Simulation summary

corundum-type diindium trioxide (R3̄c, No. 167) by DFT (PBE) -> formation enthalpy -1.5 eV per atom; vs expt.: formation enthalpy = -925.92 kJ/mol (α, 298 K)
Ba2ZrTiO6 (Fm-3m) by DFT (PBEsol) -> formation enthalpy -3.3 eV per atom
SnO2 (P3121) by PBE+D3(BJ) -> formation enthalpy -1.2 eV per atom; vs expt.: SnO2 (P42/mnm): formation enthalpy = -577.6 kJ/mol (298 K)
Sc₄InN₅ (C2/m, No. 12) by revPBE (remark: doubtful: it includes the strain energy of another functional's geometry) -> formation enthalpy -1.5 eV per atom
ZrSnS₄ (P2/m, No. 10), 2D slab, layer count 1 by PBE+D3(BJ) -> formation enthalpy -1.0 eV per atom
O₃I (P1̄, No. 2), 2D slab, layer count 1 by PBE+D3(BJ) (remark: doubtful) -> formation enthalpy -0.2 eV per atom
GdCo2Ni3 (Cmmm) by r2SCAN meta-GGA (remark: not the ground state; doubtful: it includes the strain energy of another functional's geometry) -> formation enthalpy -0.2 eV per atom
InBPAs (P3m1, No. 156) by PBEsol+D3(BJ) (remark: doubtful: it includes the strain energy of another functional's geometry) -> formation enthalpy 0.2 eV per atom
Cs₂PtCl₅F (I4mm, No. 107) by r2SCAN meta-GGA -> formation enthalpy -1.7 eV per atom
diarsenic triselenide (As₂Se₃), 2D slab by MACE-MPA-0 (machine-learned potential) (remark: doubtful: it relaxed to a cell whose proportions differ from the given one's by over 8%) -> formation enthalpy -0.1 eV per atom
PtPdGe₂ (Pmc2₁, No. 26) by optB88-vdW (remark: doubtful: it includes the strain energy of another functional's geometry) -> formation enthalpy -0.4 eV per atom
Pb₄Zr₂HfTiO₁₂ (Amm2, No. 38) by MACE-MPA-0 (machine-learned potential) -> formation enthalpy -2.6 eV per atom
Ag3InS2 (Ibam) by DFT (PBEsol) -> formation enthalpy 0.0 eV per atom
MnIrSi (Pnma, No. 62) by r²SCAN+rVV10 (remark: doubtful: it includes the strain energy of another functional's geometry) -> formation enthalpy -0.7 eV per atom
Cu₃TaSe₃S (R3m, No. 160) by r²SCAN+rVV10 (remark: doubtful: it includes the strain energy of another functional's geometry) -> formation enthalpy -0.6 eV per atom
TaW₂Ge₂Si₄ (Cm, No. 8) by r2SCAN meta-GGA (remark: doubtful: it includes the strain energy of another functional's geometry) -> formation enthalpy -0.2 eV per atom
GeSiO4 (C2) by DFT (PBE) -> formation enthalpy -2.1 eV per atom
ZnCdIn4O8 (F-43m) by DFT-LDA (remark: doubtful: it includes the strain energy of another functional's geometry) -> formation enthalpy -1.8 eV per atom
B8 magnesium telluride by PBE+D4 -> formation enthalpy -0.9 eV per atom; vs expt.: MgTe (wurtzite, P63mc): formation enthalpy = -209.3 kJ/mol (298 K)
In₂BP₂As (I4̄m2, No. 119) by PET-MAD-S 1.6 (machine-learned potential) -> formation enthalpy 0.0 eV per atom
InB₂N₃ (Cmc2₁, No. 36) by DFT (PBEsol) -> formation enthalpy -0.7 eV per atom
AuCu3-type YIn₃ by r²SCAN+rVV10 (remark: doubtful: it includes the strain energy of another functional's geometry) -> formation enthalpy -0.6 eV per atom
HfPtSe4 (C2/m) by DFT-LDA (remark: doubtful: it includes the strain energy of another functional's geometry) -> formation enthalpy -0.8 eV per atom
TiAlO3 (R3c) by SevenNet-0 (machine-learned potential) -> formation enthalpy -2.9 eV per atom